With r2SCAN meta-GGA, we obtain for the titanium tin oxide Ti₂SnO₆ (C2/c) a high-frequency relative permittivity of 5.45, a lowest zone-center optical phonon frequency of 131 cm⁻¹ and a maximum phonon frequency ω_max at Γ (with NAC) of 843 cm⁻¹. Calculations on SbSeI (C2/m) with r2SCAN meta-GGA yield a high-frequency relative permittivity of 9.06. With r2SCAN meta-GGA, we obtain for the zirconium tin selenide ZrSnSe₄ (Cmc2₁) a high-frequency relative permittivity of 8.71. Calculations on KBaP (P63/mmc) with r2SCAN meta-GGA yield a high-frequency relative permittivity of 6.80. Calculations on rocksalt thallium bromide (Fm-3m) with r2SCAN meta-GGA yield a high-frequency relative permittivity of 4.52, a lowest zone-center optical phonon frequency of 56 cm⁻¹, a maximum phonon frequency ω_max at Γ (with NAC) of 110 cm⁻¹ and a mean polar phonon frequency of 56 cm⁻¹. Measurements on TlBr (Pm-3m) find an electronic permittivity of 5.4 (table mostly at 300 K). With r2SCAN meta-GGA, we obtain for kolbeckite (ScPO₄·2H₂O) a high-frequency relative permittivity of 2.63, a minimum optical vibrational frequency of 48 cm⁻¹, a maximum phonon frequency ω_max at Γ (with NAC) of 3571 cm⁻¹, a maximum principal refractive index n_max of 1.64 and a largest principal Born effective charge of Sc of 4.23 e. Calculations on the yttrium gallium sulfide Y₃GaS₆ (Cmc2₁) with r2SCAN meta-GGA yield a high-frequency relative permittivity of 5.95, a lowest zone-center optical phonon frequency of 83 cm⁻¹, a maximum phonon frequency ω_max at Γ (with NAC) of 386 cm⁻¹ and a mean polar phonon frequency of 195 cm⁻¹. With r2SCAN meta-GGA, we obtain for Na₂B₂Se₇ (C2/c) a high-frequency relative permittivity of 5.70. Calculations on the sodium protactinium oxide NaPa₃O₈ (Pm-3m) with r2SCAN meta-GGA yield a high-frequency relative permittivity of 5.34. Calculations on Cd2Nb2O7 (Ima2) with r2SCAN meta-GGA yield a high-frequency relative permittivity of 5.57, a lowest zone-center optical phonon frequency of 31 cm⁻¹, a maximum phonon frequency ω_max at Γ (with NAC) of 901 cm⁻¹, a mean polar phonon frequency of 41 cm⁻¹ and a lattice contribution to the static permittivity of 283.2. Calculations on the thorium iridium antimonide ThIrSb (F-43m) with r2SCAN meta-GGA yield a high-frequency relative permittivity of 20.81, a lowest zone-center optical phonon frequency of 89 cm⁻¹ and a maximum phonon frequency ω_max at Γ (with NAC) of 153 cm⁻¹. With r2SCAN meta-GGA, we obtain for tolovkite (IrSbS) a high-frequency relative permittivity of 14.60, a lowest zone-center optical phonon frequency of 110 cm⁻¹, a maximum phonon frequency ω_max at Γ (with NAC) of 357 cm⁻¹ and a dielectric factor 1/ε∞ − 1/ε0 in the Fröhlich coupling of 0.0154.